Computed values

With HSE06 hybrid DFT, we obtain for monoclinic silver antimony sulfide [C2/c, monoclinic] a computed band gap Eg of 2.2 eV. In experiments on AgSbS2 (C2/c), the band gap is 1.7 eV (miargyrite).
Calculations on ZrLiSiAs [P4/nmm, tetragonal] with DFT (PBEsol) yield an electron-phonon resistivity at 300 K of 17 μΩ·cm.